Computed values

We ran LAK on r2SCAN geometries on hexagonal wurtzite-phase CdSe, space group P6₃mc (No. 186), with Ga on 6.25% of the Cd sites (1.1×10^21 cm^-3) (neutral dopants in a periodic supercell, lattice constants fixed at the undoped r2SCAN+rVV10 values, without SOC) (remark: not checked against measurements; the Fermi level is uncertain) and found that its Fermi energy E_F above the conduction-band minimum (CBM) is 1.311 eV.
When the gas-phase silylation Ti(CH3)Cl3 + SiH2Cl2 → Ti(SiHCl2)Cl3 + CH4 is calculated with ωB97X-D3(BJ), the Δ‡S at 298 K and 1 bar (singlet PES, referenced to separated reactants) is -173.4 J/(mol K) and the ΔZPVE from the separated reactants to the singlet TS is 3.1 kJ mol⁻¹.
We ran r2SCAN+rVV10//rev-vdW-DF2 on the step in which adsorbed Hf(NH)I₄ and adsorbed H react to give adsorbed Hf(NH)I₃ and adsorbed HI on Hf/N-terminated HfN(100) (remark: the same calculation in rev-vdW-DF2 missed its lab check; a much lower path may exist; the path's real top is probably higher; only an estimate, as no saddle converged; a reactant or product has no intact minimum) and found that its activation barrier from reactants adsorbed at infinite separation is 2.50 eV.
We ran DD-PBE0 on r2SCAN geometries on an interstitial Y atom in a-SiO₂ with an OH:Si ratio of 1:6 (charge state 0, averaged over the lowest-energy site in each cell) (remark: not checked against measurements; the glass is a bond-switching model) and found that its solution energy relative to an isolated Y atom is -5.06 eV.
When a shorted capacitor of tetragonal (P42/nmc) HfO2 (100) between Ir(110) electrodes (8 cation planes thick, clamped to the polar phase's lattice, pseudocubic indices, fourfold axis in the plane along the polar phase's long axis, fcc Ir strained to fit the film, abrupt single-domain model, at the wider of its two interfaces) is calculated with r2SCAN+rVV10 (remark: not checked against measurements; the film reconstructed here), the interlayer spacing between the last cation layer of the film and the first electrode layer is 2.71 Å, the buckling of the first electrode layer is 0.31 Å, the Q_Bader/A of the electrode's nearer half is -0.04 e/nm², the average net charge on the film's outermost oxygen atoms from Bader analysis is -1.18 e and the maximum vertical offset Δz of the film's O from its outermost cations (positive toward the electrode) is 1.01 Å.
We ran r2SCAN+rVV10 on a Ta atom (in C8H24N4O3Ta; bonded to 4 N and O, and to O of the surface) of the adsorbed product of the step O-Ta(NMe2)4* + O3 → O-Ta(NMe2)3(NMeCH2-OOOH)* (earlier: Ta(NMe2)5 binds at O-H and loses NMe2 as HNMe2) on α-cristobalite SiO₂(101) surface with 4.9 single silanol groups per nm² (adsorbate coverage of 0.61 per nm²) (remark: the product may have lower forms) and found that its shortest Ta–N bond length is 1.99 Å, its distance from Ta to its farthest bonded N neighbor is 2.17 Å, its tantalum–oxygen bond length is 2.45 Å, its Ta–O(surf) bond length is 1.99 Å and its vertical position with respect to the top non-H surface atom prior to adsorption is 2.0 Å.
We ran DFT (r2SCAN) on an O atom (of a hydroxyl; neighbours Zn at 1.99 Å (which has 4 O), In at 2.35 Å (6 O), Zn at 2.42 Å (5 O); H at 0.968 Å; 0.97 Å from the defect) at interstitial H (charge -1; as a hydroxyl; nearest metals Zn at 2.4 Å, Zn at 2.7 Å, Zn at 2.7 Å, In at 2.8 Å and In at 2.9 Å) in amorphous indium zinc oxide with an atomic In:Zn ratio of 1:3 (remark: such values missed their lab check; a learned potential made the glass; it may ionize in a larger cell; metals trap two of the electrons, and in HSE06 such forms are almost never as stable as charge +1; includes a lasting rearrangement of the glass) and found that its ¹⁷O quadrupole coupling constant (C_Q) is -7.11 MHz and its quadrupolar asymmetry parameter η_Q is 0.43.
When gaseous SnCl2(PMe3) (name: dichloro(trimethylphosphine)tin) is calculated with CCSD(T)//ωB97X-D3(BJ) (remark: not checked against measurements), the ionisation energy (vertical) is 8.47 eV, the first adiabatic ionization energy is 8.01 eV, the adiabatic electron affinity is 0.76 eV and the first VDE of the corresponding monoanion is 2.10 eV.
We ran G0W0@r2SCAN + r2SCAN relaxation energies on the point defect Ptᵢ in cubic boron arsenide (remark: a lower state may be missing; spin-orbit coupling matters here, and is left out; less sure for a partly filled d or f shell; a charge may not be stable; not converged with the cell's size; not checked against measurements) and found that its double donor level (2+/+) above E_v is 0.00 eV.
When the aqueous conversion of [Bi(NO3)(OH)(H2O)5]⁺ (distorted pentagonal bipyramidal, singlet, ligand bound by 1 O) to [Bi(NO3)(OH)(H2O)4]⁺ (pentagonal pyramidal, singlet, ligand bound by 1 O) (balanced by liquid water; ligand, in any protonation state: nitrate) is calculated with LC-ωPBE-D3(BJ)/SMD//B3LYP-D4 with no outer waters (remark: not checked against measurements), the ΔG°(25 °C) is -16.6 kJ mol⁻¹.
When gaseous Ta(SH)3 (name: tris(sulfanyl)tantalum) is calculated with CCSD(T)//ωB97X-D3(BJ) (remark: not checked against measurements; a ground state's spin is unsure; the neutral has a lower form; this method's vertical and adiabatic electronic energies are in an impossible order, so at least one is poor), the adiabatic EA with rearrangement of the anion is 3.39 eV.
We ran DFT (r2SCAN) on the point defect Hᵢ in zinc-blende ZnS (net magnetization 0 μB (q = +1), 1 μB (q = 0)) (remark: one charge is never the lowest (negative U)) and found that its generalized coordinate change ΔQ, charge states +1/0 is 7.58 amu^½ Å and its largest atomic displacement between the +1 and 0 charge states is 2.27 Å.
We ran LAK on r2SCAN geometries on Sn-doped GaAs (F-43m, 6.9×10²⁰ cm⁻³, 3.12% of As sites substituted) (periodic neutral impurities, r2SCAN lattice of the undoped host, spin-orbit coupling neglected) (remark: the same calculation in HSE06 missed its lab check; the mass is rough, as the band is strongly mixed) and found that its optical effective mass of holes m*_opt is 0.422 m₀ and its unscreened Drude plasma energy is 1.50 eV.
We ran optB86b-vdW on r2SCAN geometries on K diffusion via vacancies in scandium trialuminide (Pm3̄m) (replacing aluminum, with an aluminum-site vacancy as its partner) (remark: not checked against measurements; activation energies built on it missed their lab check) and found that its E_m (3D) is 1.64 eV and its highest transition-state energy among the impurity hops, referenced to the ground-state impurity–vacancy complex is 1.64 eV.
When the point defect Mnᵢ in ordered Mg₀.₅Zn₀.₅Se (P4̄m2) (ordered alloy) is calculated with r2SCAN+rVV10 with HSE06 band edges (remark: a lower state may be missing; such peaks were too low in GaN), the PL peak position for radiative hole capture by the +1 charge state is 0.98 eV.
We ran DFT (r2SCAN) on an In atom (bonded to 6 O; 3.69 Å from the defect) at interstitial H (charge -1; as H on metal; nearest metals Zn at 1.5 Å, Zn at 1.8 Å, Zn at 1.9 Å, Zn at 2.9 Å and Zn at 3.4 Å) in amorphous In-Ga-Zn oxide (In:Ga:Zn = 2:1:3) (remark: such values missed their lab check, which had only other elements; a learned potential made the glass; usually not the lowest form at this charge; includes a lasting rearrangement of the glass) and found that its nuclear quadrupole interaction constant C_Q(¹¹⁵In) is 247 MHz and its quadrupolar asymmetry parameter η_Q is 0.46.
We ran r2SCAN+rVV10//rev-vdW-DF2 on NH₂ adsorbed on the (321) face of molybdenum already covered with 2.4 cyclopentadienyl ligands per square nanometer (surface cell area 1.67 nm²) (remark: the same calculation in rev-vdW-DF2 missed its lab check on clean surfaces; the layer rearranges into a lower form than its reference; the clean surface's cell may differ in width) and found that its shift in adsorption energy vs. the clean surface (positive if weaker) is 0.33 eV.
When a ZrSe₂-supported ZrSSe layer (Se-Zr-S upward) in AbC BaC registry (anion positions in capital letters, lowest plane first, strained to remove the lattice mismatch) is calculated with HSE06-D3(BJ) on r2SCAN+rVV10 geometries (remark: not checked against measurements; sensitive to the layer spacing, which this method didn't relax), the stacking energy ΔE_stack relative to the AbC AcB registry is 2.21 meV per unit cell.
We ran PBEsol ΔSCF on r2SCAN geometries on the As_N–Beᵢ pair in hexagonal gallium nitride (charge +2, atom: Ga with 3 N at 1.89 to 2.02 Å, 1 As at 2.26 Å and 1 Be at 2.58 Å, 2.3 Å from the defect) (remark: such values missed their lab check, which had only other elements) and found that its binding-energy shift of the Ga 2p photoemission peak from its position in the defect-free material is 0.86 eV.
When the point defect Pd_Al in wurtzite aluminum nitride (charge +1, spin 1, about C3v symmetry, nucleus: N with 4 Al at 1.87 to 1.90 Å, 4.79 Å from the atom with the most spin, mean of 6 alike) is calculated with hybrid DFT (HSE06), the a_iso(¹⁴N) is 1.13 MHz, the ¹⁴N dipolar HFCC A_dip (A∥ = A_iso + 2A_dip) is 0.60 MHz, the e²Qq/h (¹⁴N) is -0.07 MHz, the spin-up minus spin-down electron count in the atom's Voronoi cell is 0.020 electrons, the spin-up minus spin-down s occupation in the atom's PAW sphere is 0.001 electrons and the p-projected spin magnetization within the atom's PAW sphere is 0.015 electrons.
We ran ωB97M-V/SMD//B3LYP-D4 with no outer waters on [WF₃(OH)(H₂O)₂](aq) (octahedral, S = 1) and found that its minimum W–F Wiberg bond order is 0.55, its greatest Wiberg index W(W–F) is 0.62, its Wiberg index W_W–OH is 0.92, its lowest W–OH2 Wiberg bond index is 0.27 and its maximum W–OH₂ Wiberg bond index is 0.33.
When a complex of a substitutional Au atom and a vanadium interstitial in c-silicon (net magnetization 2 μB (q = 0), 3 μB (q = -1)) is calculated with DFT (r2SCAN), the generalized coordinate change ΔQ, charge states 0/-1 is 0.76 amu^½ Å and the largest atomic displacement between the 0 and -1 charge states is 0.04 Å.
When polar orthorhombic (Pca21) HfO2 with Y on 6.25% of the cation sites and P on 6.25% of the cation sites (stress-free, one quasi-random Hf28Y2P2O64 cell, single domain, axis 1 the long one and 3 along the polarization as counted from fluorite) is calculated with DFT (r2SCAN) (remark: not checked against measurements), the piezoelectric tensor element e33 is -1.52 C/m², the piezoelectric tensor element e31 is -1.38 C/m², the piezoelectric tensor element e32 is -1.60 C/m², the piezoelectric tensor element e15 is -0.05 C/m² and the piezoelectric tensor element e24 is 0.28 C/m².
We ran DFT (PBEsol) on Ag-doped, O-deficient tetragonal Hf₀.₅Zr₀.₅O₂ (P42/nmc) with Ag on 6.25% of cation sites and compensating vacancies on 4.69% of O sites (stress-free, Hf₁₅Zr₁₅Ag₂O₆₁ SQS supercell, one configuration) (remark: the same calculation in r2SCAN+rVV10 missed its lab check; the tetragonal cell is distorted, and is tetragonal only on average) and found that its energy relative to the polar o-phase (Pca2_1) is -17.1 meV per formula unit.